* cubic ordered NaZn0.5Hg0.5H3 [Fm-3m]: GGA-PBEsol (remark: doubtful: the cell and its end members may not have kept one structure) energy of mixing from NaZnH3 and NaHgH3 in the Pm-3m structure 15.91 meV/atom